crystal; space group; method; remark; result; experiment
orthorhombic Ga₃In₂P₃S₃; Pmm2; DFT-HSE06; -; "electronic part of the relative permittivity (εel) 6.89; refractive index 2.63; n_max − n_min 0.035; reflectance R (hν < Eg) 0.201; electronic polarizability 40.4 Å³ per formula unit"; -
defect chalcopyrite HgGa2Se4; I-4; r2SCAN and r2SCAN+rVV10; -; "electronic part of the relative permittivity (εel) 7.60; ε0 − ε∞ 4.69; refractive index 2.76; n_max − n_min 0.063; reflectance R (hν < Eg) 0.219; electronic polarizability 29.3 Å³ per formula unit"; -
copper oxyselenite-II; -; r2SCAN and HSE06; -; "electronic part of the relative permittivity (εel) 3.90; ε0 − ε∞ 2.78; refractive index 1.97; n_max − n_min 0.059; reflectance R (hν < Eg) 0.107; electronic polarizability 10.3 Å³ per formula unit"; -
Sr2Fe2OS2F2; I4/mmm; DFT-HSE06; -; "electronic part of the relative permittivity (εel) 4.34; refractive index 2.08; n_max − n_min 0.242; reflectance R (hν < Eg) 0.123; electronic polarizability 18.3 Å³ per formula unit"; -
Sr3Ta2O8; C2/c; DFT-r2SCAN; -; "electronic part of the relative permittivity (εel) 3.51; ε0 − ε∞ 7.04; refractive index 1.87; n_max − n_min 0.051; reflectance R (hν < Eg) 0.093; electronic polarizability 21.6 Å³ per formula unit"; -
trigonal InMo₂O₈Sc; P3̄m1; r2SCAN+U; -; "electronic part of the relative permittivity (εel) 3.63; refractive index 1.91; n_max − n_min 0.110; reflectance R (hν < Eg) 0.097; electronic polarizability 23.8 Å³ per formula unit; ωLO,max 969 cm^-1"; -
monoclinic Ca₂O₅Se₂Ti₂; C2/m; DFT-HSE06; -; "electronic part of the relative permittivity (εel) 4.94; refractive index 2.22; n_max − n_min 0.140; reflectance R (hν < Eg) 0.144; electronic polarizability 24.0 Å³ per formula unit"; -
rhombohedral O₈V₃Zn₂; R3̄m; r2SCAN+U and HSE06; has imaginary modes; "electronic part of the relative permittivity (εel) 5.31; refractive index 2.31; n_max − n_min 0.523; reflectance R (hν < Eg) 0.156; electronic polarizability 19.9 Å³ per formula unit; ωLO,max 755 cm^-1"; -
monoclinic HoNbO₆Sr₂; P2₁/c; DFT-r2SCAN; -; "electronic part of the relative permittivity (εel) 4.25; ε0 − ε∞ 26.9; refractive index 2.06; n_max − n_min 0.010; reflectance R (hν < Eg) 0.120; electronic polarizability 17.4 Å³ per formula unit"; -
rhombohedral lithium hexafluoroantimonate (LiSbF₆); R3̄; DFT-HSE06; -; "electronic part of the relative permittivity (εel) 1.99; refractive index 1.41; n_max − n_min 0.001; reflectance R (hν < Eg) 0.029; electronic polarizability 6.02 Å³ per formula unit"; -
CsHSi2O5; Pnma; DFT-HSE06; -; "electronic part of the relative permittivity (εel) 2.30; refractive index 1.52; n_max − n_min 0.033; reflectance R (hν < Eg) 0.042; electronic polarizability 10.2 Å³ per formula unit"; -
triclinic AlGa₇O₁₂; P1̄; DFT-r2SCAN; -; "electronic part of the relative permittivity (εel) 3.66; ε0 − ε∞ 6.96; refractive index 1.91; n_max − n_min 0.028; reflectance R (hν < Eg) 0.098; electronic polarizability 23.2 Å³ per formula unit"; -
La3ONS2; C2/m; DFT-HSE06; -; "electronic part of the relative permittivity (εel) 5.28; refractive index 2.30; n_max − n_min 0.042; reflectance R (hν < Eg) 0.155; electronic polarizability 22.7 Å³ per formula unit"; -
gamma-iron oxyhydroxide; Cmc2₁; DFT-HSE06; -; "electronic part of the relative permittivity (εel) 4.37; refractive index 2.09; n_max − n_min 0.392; reflectance R (hν < Eg) 0.124; electronic polarizability 4.65 Å³ per formula unit"; "refractive index 1.94 (lepidocrocite, γ, at 589 nm, least principal value); FeO(OH) (goethite, Pnma): size of the birefringence 0.14 (at 589 nm, gamma minus alpha)"
orthorhombic CuSScSe₂Sn; Cmcm; DFT-HSE06; -; "electronic part of the relative permittivity (εel) 11.6; refractive index 3.41; n_max − n_min 0.053; reflectance R (hν < Eg) 0.299; electronic polarizability 23.3 Å³ per formula unit"; -
Mg2Sn2AsP3; C2; DFT-HSE06; -; "electronic part of the relative permittivity (εel) 8.12; refractive index 2.85; n_max − n_min 0.095; reflectance R (hν < Eg) 0.231; electronic polarizability 34.1 Å³ per formula unit"; -
SrCaSn2O6; Pmn21; DFT-HSE06; -; "electronic part of the relative permittivity (εel) 3.79; refractive index 1.95; n_max − n_min 0.006; reflectance R (hν < Eg) 0.103; electronic polarizability 14.8 Å³ per formula unit"; -
beta-tin tetraborate; -; DFT-r2SCAN; -; "electronic part of the relative permittivity (εel) 3.75; ε0 − ε∞ 15.2; refractive index 1.94; n_max − n_min 0.026; reflectance R (hν < Eg) 0.102; electronic polarizability 11.7 Å³ per formula unit"; -
K2NaAlP2; Ibam; DFT-HSE06; -; "electronic part of the relative permittivity (εel) 5.13; refractive index 2.26; n_max − n_min 0.240; reflectance R (hν < Eg) 0.150; electronic polarizability 20.5 Å³ per formula unit"; -
monoclinic Cu₂La₂O₅; C2/m; DFT-HSE06; -; "electronic part of the relative permittivity (εel) 4.81; refractive index 2.19; n_max − n_min 0.471; reflectance R (hν < Eg) 0.140; electronic polarizability 16.9 Å³ per formula unit"; -
BaCaZnP2; Cmc21; r2SCAN and r2SCAN+rVV10; -; "electronic part of the relative permittivity (εel) 8.85; ε0 − ε∞ 8.21; refractive index 2.97; n_max − n_min 0.043; reflectance R (hν < Eg) 0.247; electronic polarizability 21.2 Å³ per formula unit"; -
InNbO3; R-3; DFT-r2SCAN; -; "electronic part of the relative permittivity (εel) 5.71; ε0 − ε∞ 17.3; refractive index 2.39; n_max − n_min 0.168; reflectance R (hν < Eg) 0.168; electronic polarizability 12.9 Å³ per formula unit"; -
monoclinic AgAs₃O₈; C2/m; DFT-HSE06; -; "electronic part of the relative permittivity (εel) 3.31; refractive index 1.82; n_max − n_min 0.108; reflectance R (hν < Eg) 0.084; electronic polarizability 16.4 Å³ per formula unit"; -
monoclinic NiO₆TeZn₂; C2/c; r2SCAN+U and HSE06; -; "electronic part of the relative permittivity (εel) 4.06; ε0 − ε∞ 8.36; refractive index 2.02; n_max − n_min 0.074; reflectance R (hν < Eg) 0.113; electronic polarizability 13.1 Å³ per formula unit"; -
Cu2MgSiTeSe3; Cm; DFT-HSE06; -; "electronic part of the relative permittivity (εel) 6.84; refractive index 2.61; n_max − n_min 0.124; reflectance R (hν < Eg) 0.200; electronic polarizability 29.4 Å³ per formula unit"; -
cubic F₆MoSc; Fm3̄m; DFT-HSE06; -; "electronic part of the relative permittivity (εel) 2.18; refractive index 1.48; n_max − n_min 0.000; reflectance R (hν < Eg) 0.037; electronic polarizability 9.08 Å³ per formula unit"; -
orthorhombic Ca₄MgS₅; Immm; DFT-HSE06; -; "electronic part of the relative permittivity (εel) 4.58; refractive index 2.14; n_max − n_min 0.001; reflectance R (hν < Eg) 0.132; electronic polarizability 28.6 Å³ per formula unit"; -
orthorhombic Ag₂CdGeS₄; Pmn2₁; DFT-r2SCAN; -; "electronic part of the relative permittivity (εel) 6.30; ε0 − ε∞ 2.96; refractive index 2.51; n_max − n_min 0.090; reflectance R (hν < Eg) 0.185; electronic polarizability 28.0 Å³ per formula unit"; -
Ba5Ta2O10; Cmc21; DFT-r2SCAN; has imaginary modes; "electronic part of the relative permittivity (εel) 3.94; refractive index 1.98; n_max − n_min 0.058; reflectance R (hν < Eg) 0.109; electronic polarizability 34.5 Å³ per formula unit; ωLO,max 802 cm^-1"; -
triclinic SScSe; P1̄; DFT-r2SCAN; -; "electronic part of the relative permittivity (εel) 9.53; ε0 − ε∞ 9.90; refractive index 3.09; n_max − n_min 0.723; reflectance R (hν < Eg) 0.261; electronic polarizability 11.4 Å³ per formula unit"; -
orthorhombic BeCdTe₂; Pmn2₁; r2SCAN and r2SCAN+rVV10; -; "electronic part of the relative permittivity (εel) 7.35; ε0 − ε∞ 2.47; refractive index 2.71; n_max − n_min 0.118; reflectance R (hν < Eg) 0.212; electronic polarizability 18.1 Å³ per formula unit"; -
cubic tetracalcium trialuminate (Ca₄Al₆O₁₃); I4̄3m; DFT-HSE06; -; "electronic part of the relative permittivity (εel) 2.50; refractive index 1.58; n_max − n_min 0.000; reflectance R (hν < Eg) 0.051; electronic polarizability 27.0 Å³ per formula unit"; -